Computed values

CuAg2SbO4 [#1] / r²SCAN+rVV10 / volumetric mass density 7.28 g/cm³ / formation energy ΔE_cp relative to the most competing phases 37 meV/atom / cohesive energy per atom 3.99 eV/atom / DOS(E_F) 0.17 per eV per atom
AgCeCl6 [#14] / r²SCAN+U / average volume per atom 28 Å3/atom
W5Si3-type Cr5Si3, (321) face / r2SCAN meta-GGA / E_surf 2.0 J/m2
LiSr3OsO6 [R-3c] / r2SCAN meta-GGA / enthalpy of formation -2.5 eV/atom
spinel TiMn2O4 [#227] / r²SCAN+U / volumetric mass density 4.53 g/cm³ / formation energy ΔE_cp relative to the most competing phases 26 meV/atom [observed: density = 4.506 g/cm³ (β, cubic spinel, X-ray density)]
Zn3Hg4MgS8 [#81], light: 638, lifetime: 1, gap: HSE06, bands: semilocal / HSE06, with r²SCAN's spin-orbit correction / calculated bandgap of the PV cell absorber 1.80 eV
SbO5P [#15] / r²SCAN+rVV10 / bulk modulus B_0 101 GPa
AgSbTeO6 [#163] / r²SCANh / average volume per atom 14 Å3/atom
AlMn2Ge [#139] / DFT-LDA / μ₀M (noncollinearity allowed) 0.00 T / energy of the FM state above the lowest magnetic order (collinear or noncollinear) 46 meV per magnetic atom
TiPtEuTe5 [#11] / r2SCAN meta-GGA / volumetric mass density 7.31 g/cm³ / formation energy ΔE_cp relative to the most competing phases 120 meV/atom / cohesive energy per atom 3.83 eV/atom / DOS(E_F) 0.48 per eV per atom
IrZrPtS5 [#6] / a learned potential, harmonic, on a structure that the potential relaxed and DFT didn't / lowest Γ-point optical phonon frequency from a machine-learned potential (negative if imaginary) 6 cm-1 / ω_max(Γ) (MLIP, no LO-TO splitting) 510 cm-1 / minimum phonon frequency over cell-doubling q-points with a machine-learned interatomic potential (negative values denote imaginary frequencies) -82 cm-1 / largest imaginary phonon frequency from a machine-learning potential (given as negative, 0 if none) -82 cm-1 / MLIP maximum phonon frequency 510 cm-1
TiSbCO5 [#12] / r²SCAN+U+rVV10 / volumetric mass density 4.18 g/cm³ / formation energy ΔE_cp relative to the most competing phases 120 meV/atom
Cu3SiO5 [#31] / r2SCAN meta-GGA / net magnetization 0.0 Bohr magnetons per atom
PdNi2Co2As [#63] / DFT (PBEsol) / enthalpy of formation -0.2 eV/atom
ZrInCuTe4 [#63] / r²SCAN+rVV10 / enthalpy of formation -0.5 eV/atom
CoNbB [#189] / the RPA on formation and cohesion (on r²SCAN's orbitals) (remark: from ferromagnetic hcp Co) / formation energy E_f at the RPA level -0.54 eV/atom
In2Sn2O5 [C2/c] / r²SCAN+rVV10 / calculated energy gap 2.3 eV
Al2InBeSiN5 [#1] / HSE06 hybrid DFT / average volume per atom 10 Å3/atom
OsScO4 [#113] / HSE06 hybrid DFT / calculated direct band gap 1.73 eV
TcRe2O7 [#119] / r2SCAN meta-GGA / average volume per atom 13 Å3/atom
Fe8Nb3Sc [#164] / r2SCAN meta-GGA / average volume per atom 14 Å3/atom
Cu2ZrO4 [I41/a] / r2SCAN meta-GGA / altermagnetic (AM) stabilisation energy ΔE = min(E_non-AM) − min(E_AM) -0.2 meV per magnetic atom
GeS2 [P-3m1] / HSE06 hybrid DFT / calculated direct band gap 2.02 eV
Pd7Ni2Sb [#12], (11-2) face / r2SCAN meta-GGA / workfunction 4.7 eV
orthorhombic ZnSiN2 [#33] / HSE06 hybrid DFT / calculated direct band gap 5.16 eV
HfScLaO5 [#139] / r2SCAN meta-GGA / calculated energy gap 3.3 eV
LuFe2O4 [P2/m] / r²SCAN+U / enthalpy of formation -2.4 eV/atom
PtSr5C2S2 [#47] / r2SCAN meta-GGA / average volume per atom 28 Å3/atom
Sn2Nb2O5 [Immm] / r²SCAN+rVV10 / net magnetization 0.0 Bohr magnetons per atom
TaTiAlN4 [#14] / r2SCAN meta-GGA / calculated energy gap 1.4 eV
WVCrO6 [#113] / r²SCAN+U / net magnetization 0.1 Bohr magnetons per atom
Sr2NbMoO6 [I4/m] / HSE06 hybrid DFT / calculated energy gap 1.7 eV